Computed values

GGA-PBE gives the neutral lithium interstitial in rutile-type manganese(II) fluoride (24-atom cell) a largest shift of a host atom of 0.192 Å.